The point defect Cl_{i} in Au (Fm-3m) (in equilibrium with HCl and H2 at 1 bar each, compound phases excluded) was studied in r²SCAN+rVV10 on rescaled r²SCAN geometries (remark: not checked against measurements; the small cell strains the interstitial, raising its energy), where its log10 of the equilibrium concentration of dissolved Cl in atoms per host atom at 100 °C equals -58.2, its log10 of the equilibrium concentration of dissolved Cl in atoms per host atom at 400 °C equals -34.4 and its log10 of the equilibrium concentration of dissolved Cl in atoms per host atom at 800 °C equals -23.2. Within r2SCAN, the point defect Cl_{i} in NbB2 (P6/mmm) (1 bar Cl2 atmosphere, in the absence of compound formation) (remark: not checked against measurements; the real crystal is probably full of vacancies, unlike this ideal one; the small cell strains the interstitial, raising its energy) is found to have a log10 of the equilibrium concentration of dissolved Cl in atoms per host atom at 100 °C of -158.1, a log10 of the equilibrium concentration of dissolved Cl in atoms per host atom at 400 °C of -89.9 and a log10 of the equilibrium concentration of dissolved Cl in atoms per host atom at 800 °C of -58.2.